{"formula": "Ga2CCl2", "sg": "P-3m1", "xc": "rVV10", "calculated E_g [eV]": 0.0}
{"formula": "ScZrGa2", "sg": "Pmmm", "xc": "PBEsol", "calculated E_g [eV]": 0.0}
{"formula": "InGa3SbAs3", "sg": "Pmm2", "xc": "r2SCAN+D3(BJ)", "calculated E_g [eV]": 0.0}
{"formula": "ScAl3C3", "sg": "P6_3/mmc", "xc": "r2SCAN", "calculated E_g [eV]": 0.3}